Calculated properties

Task: estimate the r2SCAN result for an O atom (bonded to 4 In; 3.19 Å from the defect) at interstitial H (charge +1; as a hydroxyl; nearest metals In at 2.5 Å, Zn at 2.5 Å, In at 2.6 Å, In at 2.8 Å and In at 3.0 Å) in amorphous multicomponent oxide with In, Ga and Zn cations in a mole ratio of 4:1:1 (remark: not checked against measurements; a learned potential made the glass; without the cell's charged background, about 0.2 eV higher per unit of positive charge; with the core hole its sign may differ).
Answer: initial-state chemical shift of the O 1s binding energy from its mean in the defect-free film 0.46 eV and change in the atom's initial-state O 1s binding energy on introducing the defect 0.37 eV

Task: estimate the r2SCAN result for a Ga vacancy near the interface of SiO2 on the polar faces of Al0.25Ga0.75N (1.2 Å into the Al0.25Ga0.75N from interface 2, the N face, (000-1), of Al0.25Ga0.75N against SiO2, at a site bonded to 4 N, Fermi level at the VBM of Al0.25Ga0.75N, against α-Ga) (remark: one site in one model; includes a wider rearrangement of the stack; not converged with the cell's size; not checked against measurements).
Answer: defect formation energy E_f for q = +2 3.44 eV, defect formation energy E_f for q = +1 4.79 eV and defect formation energy E_f for q = 0 6.18 eV

Task: estimate the vdW-DF2 result for NH2 adsorbed on bare TaC(100) (coverage 0.78 per nm², intact).
Answer: shortest N-Ta bond length between adsorbate and surface 2.03 Å

Q: What does HSE06 give for substitutional P on the C sublattice with added H, close to the interface of SiO2 on 4H-SiC(11-20) (2.1 Å into the 4H-SiC from interface 1) (remark: one site in one model; includes a wider rearrangement of the stack; this method missed its lab check)?
A: The (+2/0) charge transition level above the VBM of 4H-SiC is 1.01 eV.

Q: What does optB86b-vdW on r2SCAN geometries give for solute V atoms in Hf [P63/mmc] (remark: the same calculation in r2SCAN missed its lab check on differences between solutes)?
A: The equilibrium vacancy-mechanism diffusion activation energy Q, measured from its lowest-energy site is 3.02 eV.

Task: estimate the HSE06 result for the Zr(Hf)–V(O) complex in monoclinic HfO2 [P21/c] (charge +1, spin 1/2, on the O site with 3 Hf at a mean 2.08 Å, about C1 symmetry, nucleus: O with 3 Hf at 2.06 to 2.10 Å, 3.62 Å from the atom with the most spin).
Answer: smallest-magnitude principal value of the ¹⁷O hyperfine tensor -7.04 MHz, oxygen-17 hyperfine interaction tensor eigenvalue with the middle absolute value -7.24 MHz, ¹⁷O HFC principal value Aii (greatest in magnitude) -16.0 MHz and core contribution to the ¹⁷O Fermi contact term 2.17 MHz

Q: What does r2SCAN give for interstitial Mo in zinc-blende GaAs [F-43m] (in its lowest form at each charge)?
A: The defect relaxation volume in charge state +2 at EF = E_VBM is 13.7 Å3, the trace of the relaxation volume tensor for q = +2, EF at the CBM is 49.2 Å3, the linear strain dependence of the formation energy under in-plane biaxial tension on (001), defect charge +2, Fermi level pinned at the valence band edge is -71 meV/%, the dE_f/dε for uniaxial stress ∥ [110] (ε > 0 in tension, q = +2, EF = E_VBM, min. over orientations) is -39 meV/% and the max ∂E_form/∂ε for [110] uniaxial stress, tension positive, maximum taken over orientations, charge state q = +2, εF = VBM is -31 meV/%.

Task: estimate the rev-vdW-DF2 result for subsurface interstitial S under the Ni/Si-terminated NiSi(010) surface (axes b < a < c, 1.7 S atoms/nm², most stable site 2.15 to 4.3 Å deep) (remark: this method missed its lab check on pure metals; metastable, as a structure with a displaced host atom lies over 1 eV lower).
Answer: absorption energy (S referenced to gas-phase H2S − H2, negative = exothermic) 3.12 eV and ΔE vs. S(ads) 5.03 eV

Task: estimate the harmonic transition-state theory on optB88-vdW//rev-vdW-DF2 result for the reaction IrH(CO)4* → IrH(CO)3* + CO* on Ir(111) precovered with 5.8 NH per nm² (1.03 nm² cell) (remark: the same calculation in rev-vdW-DF2 missed its lab check on clean surfaces' barriers; the layer rearranges into a higher form than its reference, and a lower one may exist; an adsorbed state may be short-lived; an earlier saddle may be higher; may be too fast, as any rise to the separated fragments isn't counted).
Answer: log10 kf(200 °C) in s⁻¹ 11.7, log10 kf(300 °C) in s⁻¹ 11.9 and log10 kf(400 °C) in s⁻¹ 12.0

Q: What does RPBE//r2SCAN+rVV10 give for the etch step CF3I(g) → CF3 (on 1 O and 1 Ti) + I (on 1 Ti), with the surface's Ti-O parted (CF3I breaking its C-I bond) on clean anatase TiO2 (001) slab (1.28 nm² cell) (remark: not checked against measurements; the surface is metastable, as it has a lower form)?
A: The activation barrier relative to the adsorbed state is 1.89 eV, the energy of the TS referenced to the separated reactants is 1.59 eV and the reverse activation barrier, Ea,rev is 2.98 eV.

Q: What does HSE06 give for Cl_O in amorphous Ga-Zn oxide (Ga:Zn = 2:1) (mean over sites) (remark: a learned potential made the glass; not checked against measurements)?
A: The V_O filling energy per ½Cl2 (charge 0 vacant, +1 occupied, εF at the CBM, negative if energy is released) is -1.38 eV and the V_O filling energy per ½Cl2 (charge +2 vacant, +1 occupied, εF at the CBM, negative if energy is released) is -2.40 eV.

Task: estimate the transition-state theory with Eckart tunneling on CCSD(T)//ωB97X-D3(BJ) result for the gas-phase protolysis SiH3N(CH3)2 + CH3C(O)OH → SiH2(N(CH3)2)(OC(CH3)(O)) + H2 (remark: the same calculation in ωB97M-V missed its lab check on rates).
Answer: log10 k at 100 °C (high-pressure limit, k in cm³ molecule⁻¹ s⁻¹) -26.6, log10 k at 200 °C (high-pressure limit, k in cm³ molecule⁻¹ s⁻¹) -24.3, log10 k at 300 °C (high-pressure limit, k in cm³ molecule⁻¹ s⁻¹) -22.8 and log10 k at 400 °C (high-pressure limit, k in cm³ molecule⁻¹ s⁻¹) -21.7

Task: estimate the r2SCAN on HSE06 geometries result for the Mg(Si)–F(i) complex in 4H-SiC (4H polytype, charge +1, spin 1, on the quasi-cubic site of Si, about Cs symmetry, nucleus: Si with 4 C at 1.85 to 1.89 Å, 1.85 Å from the atom with the most spin, mean of 2 alike, the lower in isotropic coupling's size of 2 such) (remark: the isotropic part lacks core polarization).
Answer: A_iso(²⁹Si) 12.9 MHz and ²⁹Si anisotropic hyperfine parameter b (with A∥ = a + 2b) -0.19 MHz

Q: What does r2SCAN give for platinum impurity at the CSL Σ5 (210)[001] symmetric tilt boundary in fcc copper (one solute atom per 0.86 nm²) (remark: this method missed its lab check)?
A: The solute segregation energy to the lowest-energy site from a substitutional site in bulk Cu (negative if bound) is -0.35 eV.

Q: What does binary-encounter-Bethe (BEB) theory on G0W0 levels//ωB97X-D3(BJ) give for gaseous HfF4(py) (name: tetrafluoro(pyridine)hafnium) (remark: not checked against measurements)?
A: The maximum of the total ionization cross section σ_ion(E) for electron collisions is 20.5 Å² and the electron ionization (EI) cross-section peak energy is 92 eV.

Task: estimate the r2SCAN result for Ta(i) diffusion in WN [Pm-3m] (remark: not checked against measurements).
Answer: migration barrier Em (∥ [001]) 7.65 eV, upper bound on the migration barrier for three-dimensional diffusion 7.70 eV and highest saddle-point energy along the Ta diffusion path relative to bulk Ta 7.15 eV